Compound  Space group  Functional  Density of states within about 0.2 eV of the Fermi level [states/eV per atom]
WN  P63/mmc  DFT (PBEsol)  0.307
SiSBr2  C2/m  DFT (r2SCAN)  0.287